Simulation summary

| formula | space group | system | method | result |
|---|---|---|---|---|
| cubic InAuSb | F$\bar{4}$3m | - | r²SCAN | density of states within about 0.2 eV of the Fermi energy 0.530 states/eV per atom; average v$_{F}$ 8.271 10⁵ m/s |
| trigonal Co$_{2}$AlSn$_{2}$ | P$\bar{3}$m1 | +2% biaxial strain in the (10-10) plane | GGA-PBEsol | density of states within about 0.2 eV of the Fermi energy 0.364 states/eV per atom; energy difference ΔE with respect to the unstrained lattice 9.419 meV atom⁻¹; mean in-plane stress σ$_{∥}$ (positive = tensile) 4.703 GPa |
| rhombohedral Ni$_{2}$CuIn$_{4}$ | R$\bar{3}$m | on the lattice of Ni2CuSn4 | AM05 | density of states within about 0.2 eV of the Fermi energy 0.523 states/eV per atom |
| tetragonal ZrV$_{2}$N | P4/nmm | - | GGA-PBEsol | density of states within about 0.2 eV of the Fermi energy 0.807 states/eV per atom |